r2SCAN run on CaZr4Ir5 in P4/mmm, 193Ir Mössbauer spectrum finished: mean isomer shift δ with respect to metallic iridium = 1.42 mm/s
r2SCAN run on MgIr3P2 in C2/m, 193Ir Mössbauer spectrum finished: mean isomer shift δ with respect to metallic iridium = -0.44 mm/s
r2SCAN run on tetragonal Ca2NiIr3Si4 in #115, 193Ir nuclear gamma resonance (NGR) spectrum finished: mean isomer shift δ with respect to metallic iridium = 1.28 mm/s
r2SCAN run on cubic Tm4Ir7Ge6 in #229, 193Ir nuclear gamma resonance (NGR) spectrum finished: mean isomer shift δ with respect to metallic iridium = -0.20 mm/s
r2SCAN run on tetragonal Ta4Ir5Zn in #123, 193Ir nuclear gamma resonance (NGR) spectrum finished: mean isomer shift δ with respect to metallic iridium = 0.66 mm/s
r2SCAN run on orthorhombic CaLa4Ir2 in #46, 193Ir nuclear gamma resonance (NGR) spectrum finished: mean isomer shift δ with respect to metallic iridium = 2.97 mm/s
r2SCAN run on orthorhombic Ir3B2 in #43, 193Ir nuclear gamma resonance (NGR) spectrum finished: mean isomer shift δ with respect to metallic iridium = -0.35 mm/s
r2SCAN run on RaIr4S8 in C2/m, 193Ir Mössbauer spectrum finished: mean isomer shift δ with respect to metallic iridium = -0.50 mm/s
r2SCAN run on tetragonal NiIr5Ga4 in #123, 193Ir nuclear gamma resonance (NGR) spectrum finished: mean isomer shift δ with respect to metallic iridium = -1.06 mm/s
r2SCAN run on orthorhombic CaIrZnGa in #38, 193Ir nuclear gamma resonance (NGR) spectrum finished: mean isomer shift δ with respect to metallic iridium = 0.91 mm/s
r2SCAN run on tetragonal La2RhIr3Sn4 in #115, 193Ir nuclear gamma resonance (NGR) spectrum finished: mean isomer shift δ with respect to metallic iridium = 0.01 mm/s
r2SCAN run on triclinic Ni2Ru3Ir6 in #2, 193Ir nuclear gamma resonance (NGR) spectrum finished: mean isomer shift δ with respect to metallic iridium = 0.64 mm/s
r2SCAN run on FeIr5 in Cm, 193Ir Mössbauer spectrum finished: mean isomer shift δ with respect to metallic iridium = 0.17 mm/s